compound; space group; system; theory; distance from the Cl atom to its nearest neighbour, Al (charge +1) [Å]; distance from the Cl atom to its nearest neighbour, Al (charge -1) [Å]
In3AlAs4; P-43m; Cl_{i} defect, ordered phase of the alloy; r2SCAN+rVV10; 2.25; 2.31